Computed values

Q: What does r²SCAN on r²SCAN+rVV10 geometries give for the adsorbed product of the step O-H* + SiMe3(OMe) → O-SiMe2(OMe)* + CH4 on amorphous SiO2 with 4.1 OH groups/nm² (coverage 0.69 per nm²) (remark: one small patch, and a learned potential made the glass; the surface is metastable, as it has a lower form; the product may have lower forms)?
A: The E_vac(with adsorbate) − E_vac(without adsorbate) is -0.19 eV.